DFT results

tetragonal BaPd2PAs (space group I4/mmm), Vac_P^{0} center, 30-site supercell
functional: GGA-PBEsol
average DOS within approximately ±0.4 eV of the Fermi level: 0.445 states/eV per atom

Sr4Mg3Al (space group P4/mmm)
functional: HSEsol
average DOS within approximately ±0.4 eV of the Fermi level: 0.654 states/eV per atom

Fe3Al2Ge (space group P63/mmc), Ni substituting for Fe, 1 in 18
functional: r²SCAN+rVV10
average DOS within approximately ±0.4 eV of the Fermi level: 0.492 states/eV per atom
spin polarization around the Fermi energy: -19.06 %
total spin moment per cell: 32.16 μ_B
maximum local spin moment: 2.211 μ_B

tetragonal MgY2Rh (space group P4/mmm), In_Mg center, substituted fraction x = 1/8
functional: GGA-PBEsol
average DOS within approximately ±0.4 eV of the Fermi level: 0.762 states/eV per atom